Simulation summary

Within PBEsol, BaSnO3 (space group R-3m, No. 166) is found to have an elastic constant C33 of 223.6 GPa, an elastic constant C44 of 15.55 GPa, a Poisson's ratio (Hill average) of 0.347, a longitudinal speed of sound in a polycrystal of 4.703 km/s, a transverse speed of sound in a polycrystal of 2.276 km/s and an elastic Debye temperature of 307.1 K. In experiments on BaSnO3 (cubic, Pm-3m), the Poisson's ratio is 0.22 (ceramic), the longitudinal speed of sound is 6373 m/s (ceramic, about 95% dense, ultrasonic pulse-echo), the transverse speed of sound is 3333 m/s (single crystal, 298 K) and the Debye temperature is 497 K (single crystal, calorimetric).

MgTaPt6 (space group P4/mmm, No. 123) was studied in PBEsol, where its elastic constant C33 equals 356.2 GPa, its elastic constant C44 equals 136.0 GPa, its Poisson's ratio (Hill average) equals 0.301, its longitudinal speed of sound in a polycrystal equals 4.593 km/s, its transverse speed of sound in a polycrystal equals 2.453 km/s and its elastic Debye temperature equals 329.6 K.

Within PBEsol, Mg2Zn3S4Se (space group I-4m2, No. 119) is found to have an elastic constant C33 of 90.85 GPa, an elastic constant C44 of 26.01 GPa, a Poisson's ratio (Hill average) of 0.347, a longitudinal speed of sound in a polycrystal of 5.237 km/s, a transverse speed of sound in a polycrystal of 2.537 km/s and an elastic Debye temperature of 307.1 K.

CaGa2GeO6 (space group R-3) was studied in r2SCAN, where its elastic constant C33 equals 163.0 GPa, its elastic constant C44 equals 39.80 GPa, its Poisson's ratio (Hill average) equals 0.272, its longitudinal speed of sound in a polycrystal equals 6.743 km/s, its transverse speed of sound in a polycrystal equals 3.772 km/s and its elastic Debye temperature equals 544.9 K.

Within PBEsol, RuTi3Al4 (space group P4/mmm, No. 123) is found to have an elastic constant C33 of 153.4 GPa, an elastic constant C44 of 116.3 GPa, a Poisson's ratio (Hill average) of 0.321, a longitudinal speed of sound in a polycrystal of 6.652 km/s, a transverse speed of sound in a polycrystal of 3.414 km/s and an elastic Debye temperature of 460.1 K.

Within r2SCAN, Y6CuAuAl4 (space group I4/mmm, No. 139) is found to have an elastic constant C33 of 88.33 GPa, an elastic constant C44 of 54.83 GPa, a Poisson's ratio (Hill average) of 0.289, a longitudinal speed of sound in a polycrystal of 4.638 km/s, a transverse speed of sound in a polycrystal of 2.525 km/s and an elastic Debye temperature of 294.4 K.

BiTl2FeO6 (space group R3, No. 146) was studied in r2SCAN (remark: not the ground state), where its elastic constant C33 equals 143.9 GPa, its elastic constant C44 equals 41.58 GPa, its largest spin moment on one atom equals 4.016 μB, its Poisson's ratio (Hill average) equals 0.364, its longitudinal speed of sound in a polycrystal equals 4.598 km/s and its transverse speed of sound in a polycrystal equals 2.129 km/s.

HfTiAl (space group P63/mmc, No. 194) was studied in PBEsol, where its elastic constant C33 equals 244.5 GPa, its elastic constant C44 equals 58.04 GPa, its Poisson's ratio (Hill average) equals 0.294, its longitudinal speed of sound in a polycrystal equals 4.987 km/s, its transverse speed of sound in a polycrystal equals 2.696 km/s and its elastic Debye temperature equals 342.9 K.

Hf3Zr3CoSb2 (space group P-62m) was studied in HSE06, where its elastic constant C33 equals 222.0 GPa, its elastic constant C44 equals 100.1 GPa, its Poisson's ratio (Hill average) equals 0.236, its longitudinal speed of sound in a polycrystal equals 4.971 km/s, its transverse speed of sound in a polycrystal equals 2.923 km/s and its elastic Debye temperature equals 351.4 K.

RbMgNaTe2 (space group I-4m2, No. 119) was studied in AM05, where its elastic constant C33 equals 23.77 GPa, its elastic constant C44 equals 2.30 GPa, its Poisson's ratio (Hill average) equals 0.319, its longitudinal speed of sound in a polycrystal equals 2.491 km/s, its transverse speed of sound in a polycrystal equals 1.285 km/s and its elastic Debye temperature equals 130.6 K.

Within HSE06, TiPdGe (space group P-6m2, No. 187) is found to have an elastic constant C33 of 259.5 GPa, an elastic constant C44 of 55.59 GPa, a Poisson's ratio (Hill average) of 0.323, a longitudinal speed of sound in a polycrystal of 5.546 km/s, a transverse speed of sound in a polycrystal of 2.833 km/s and an elastic Debye temperature of 381.4 K.

Within r2SCAN, V2MoSi2 (space group P4/mbm, No. 127) (on the lattice of Ta2MoSi2) is found to have an elastic constant C33 of 160.6 GPa, an elastic constant C44 of 84.76 GPa, a Poisson's ratio (Hill average) of 0.216, a longitudinal speed of sound in a polycrystal of 6.492 km/s, a transverse speed of sound in a polycrystal of 3.906 km/s and an elastic Debye temperature of 519.4 K.

SrPtSn2Ge (space group I4mm, No. 107) was studied in PBEsol, where its elastic constant C33 equals 117.6 GPa, its elastic constant C44 equals 31.60 GPa, its Poisson's ratio (Hill average) equals 0.325, its longitudinal speed of sound in a polycrystal equals 3.739 km/s, its transverse speed of sound in a polycrystal equals 1.905 km/s and its elastic Debye temperature equals 221.2 K.

Within r2SCAN, MgSn2Bi2 (space group R-3m, No. 166) is found to have an elastic constant C33 of 54.46 GPa, an elastic constant C44 of 23.49 GPa, a Poisson's ratio (Hill average) of 0.275, a longitudinal speed of sound in a polycrystal of 3.061 km/s, a transverse speed of sound in a polycrystal of 1.706 km/s and an elastic Debye temperature of 181.8 K.